Within SCAN, TiVC2 (P4/mmm) (remark: doubtful: it includes the strain energy of another functional's geometry) is found to have an E_mix (ref. TiC and VC, both Fm3̄m) of 14.72 meV atom⁻¹.